{"formula": "BaSrZrTiO6", "sg": "Pmmm", "xc": "PBE", "a-axis length [angstrom]": 4.116, "lattice parameter b [angstrom]": 5.771, "lattice constant c [angstrom]": 5.775, "density ρ [g/cc]": 5.570, "average nearest-neighbor distance ⟨d_NN⟩ [angstrom]": 2.183, "shortest Sr nearest-neighbour distance [angstrom]": 2.882}
{"formula": "thiospinel CuV2S4", "case": "at p = 1.5 GPa", "xc": "PBEsol", "a-axis length [angstrom]": 9.684, "density ρ [g/cc]": 4.295, "average nearest-neighbor distance ⟨d_NN⟩ [angstrom]": 2.239, "measured": "CuV2S4 (spinel, Fd-3m) at ambient pressure: a = 9.824 Å, density = 4.12 g/cm³ (X-ray density)"}
{"formula": "Li2TaNbO6", "sg": "R-3", "case": "+0.8% uniaxial strain along [0001]", "xc": "LDA", "a-axis length [angstrom]": 5.088, "lattice constant c [angstrom]": 13.75, "density ρ [g/cc]": 6.200, "average nearest-neighbor distance ⟨d_NN⟩ [angstrom]": 1.952, "shortest Nb nearest-neighbour distance [angstrom]": 1.970, "first-shell Nb bond distance (max.) [angstrom]": 1.970}
{"formula": "Al5PAs4", "sg": "R3m", "xc": "PBEsol", "a-axis length [angstrom]": 3.987, "lattice constant c [angstrom]": 48.83, "density ρ [g/cc]": 3.450, "average nearest-neighbor distance ⟨d_NN⟩ [angstrom]": 2.430, "shortest As nearest-neighbour distance [angstrom]": 2.449, "first-shell As bond distance (max.) [angstrom]": 2.459}
{"formula": "Cu2Mn2AsSb", "sg": "P2_1/m", "case": "-1.5% axial strain in the [100] direction", "xc": "PBE", "a-axis length [angstrom]": 6.308, "lattice parameter b [angstrom]": 3.916, "lattice constant c [angstrom]": 7.777, "density ρ [g/cc]": 7.497, "average nearest-neighbor distance ⟨d_NN⟩ [angstrom]": 2.551, "shortest Sb nearest-neighbour distance [angstrom]": 2.663}
{"formula": "W3Ag", "sg": "Pm-3m", "xc": "PBE", "a-axis length [angstrom]": 4.011, "density ρ [g/cc]": 16.96, "average nearest-neighbor distance ⟨d_NN⟩ [angstrom]": 2.837}
{"formula": "W2MoS3Se3", "case": "sheet", "xc": "r²SCAN", "a-axis length [angstrom]": 3.252, "lattice parameter b [angstrom]": 16.87, "average nearest-neighbor distance ⟨d_NN⟩ [angstrom]": 2.445, "z_max − z_min of the atomic positions [angstrom]": 3.402, "shortest Se nearest-neighbour distance [angstrom]": 2.528, "first-shell Se bond distance (max.) [angstrom]": 2.546}
{"formula": "ordered PdGe0.5Si0.5", "sg": "Pmn2_1", "case": "-3% biaxial strain parallel to (010)", "xc": "PBEsol", "a-axis length [angstrom]": 3.330, "lattice parameter b [angstrom]": 5.942, "lattice constant c [angstrom]": 5.986, "density ρ [g/cc]": 8.790, "average nearest-neighbor distance ⟨d_NN⟩ [angstrom]": 2.457, "shortest Si nearest-neighbour distance [angstrom]": 2.415}